- C$_7$H$_6$FNS in #2: r²SCAN+rVV10 formation energy relative to the convex hull 233 meV/atom, atomization energy per atom 4.96 eV/atom, crystallographic density D$_x$ 1.59 g cm⁻³